* B2 CoAl (space group Pm-3m), (110) surface, 5.9 Å film: MEAM (force field) γ_surf 1.76 J/m2
* VO₂, (100) film, approximately 9 Å thick, with Se on the outermost O sites: RPBE density of electronic states g(E) within roughly 0.2 eV on either side of the Fermi level 0.455 states/eV per atom, spin polarisation in the vicinity of the Fermi level 72.39 %, maximum spin magnetic moment on a single atom 1.448 Bohr magnetons